DFT results

TiFe2Co5 (space group I4/mmm, tetragonal) by PET-OMat-S (machine-learned potential) (remark: without LO-TO splitting) → top zone-centre optical mode 290 cm-1